Computed values

LDA run on TiNb3Li4 in Im-3m, -3% biaxial strain in the (111) plane, other dimensions held finished: DOS near EF (about ±0.2 eV) = 0.515 states/eV per atom, strain energy per atom = 19.93 meV/atom, avg. in-plane stress (+ = tension) = -7.489 GPa
r2SCAN run on orthorhombic InGaP2 in Pmn21 finished: calculated VBM–CBM gap = 1.39 eV [experiment: Ga0.5In0.5P (alloy, F-43m): band gap = 1.98 eV]
Stillinger-Weber (force field) run on orthorhombic Cd2HgTe3 in Imm2 finished: volume = 33.9 Å3/atom
BLYP run on tetragonal Hf4CN3 in I4/mmm, P = 4 GPa finished: DOS near EF (about ±0.2 eV) = 0.251 states/eV per atom
MACE-MPA-0 (machine-learned potential) run on PdPtSi2 in Pmn21 finished: ΔHf = -0.63 eV/atom
PBE+U run on Mg2Gd5As6 in Pbam finished: lattice constant a = 11.56 Å, unit cell dimension b = 13.35 Å, unit-cell edge length c = 4.130 Å
GLLB-SC run on SnGeSb4Se8 in P1 finished: harmonic mean of the directional hole effective masses = 0.203 m0
RPBE run on HgZn2Sn in F-43m (remark: doubtful: the k-mesh, or the interpolation on it, may be too coarse) finished: DOS near EF (about ±0.2 eV) = 0.394 states/eV per atom
PBE run on TiMo in Cmmm finished: minimum optical phonon frequency ω_min at the Γ point (imaginary modes negative) = 166.1 cm^-1
PET-OMat-S (machine-learned potential) run on orthorhombic Ag3Zn3Ge2 in Pmm2 finished: ΔHf = 0.08 eV/atom
GW (G0W0@PBEsol) run on CsCl-type rubidium iodide finished: calculated VBM–CBM gap = 5.49 eV [experiment: RbI (Fm-3m): band gap = 6.37 eV]
TPSS run on Pb2HfSnO6 in Pmm2 (remark: doubtful: it includes the strain energy of another functional's geometry) finished: ΔHf = -2.04 eV/atom